Pb2Zn2SSe2Te [Amm2, #38] by HSE06 => formation energy -0.5 eV/atom
MgNiPtTi [F-43m, #216] by PBEsol => formation energy -0.6 eV/atom